First-principles data

Formula  Space group  Case  Functional  Remark  N(E) within ~0.4 eV of EF [states/eV per atom]
BaPdLiZn  R3m  -  AM05  -  0.542
ZrCoSi  Pnma  Al substituting for Si, 1 in 8  r2SCAN  -  0.651
HfTa2AlC2  P63/mmc  Hf-site Ti, doped with 12.5% titanium  HSE06  -  0.236
Ba2Sr3Ga5Sn  P-6m2  In substituting for Sn, 1 in 4  r²SCAN+SOC  doubtful  0.353